Computed values

Q: What does r²SCAN give for an O atom (bonded to 1 In and 2 Zn; 2.62 Å from the defect) at interstitial H (charge -1; as a hydroxyl; nearest metals Ga at 2.5 Å, Zn at 2.5 Å, Ga at 2.9 Å, Zn at 2.9 Å and Zn at 3.2 Å) in low-density non-crystalline InGaZnO4 (mass density 4.75 g/cm³) (remark: such values missed their lab check; a learned potential made the glass; metals trap two of the electrons, and in HSE06 such forms are almost never as stable as charge +1; includes a lasting rearrangement of the glass)?
A: The ¹⁷O C_Q is -4.16 MHz and the electric-field-gradient (EFG) asymmetry η is 0.64.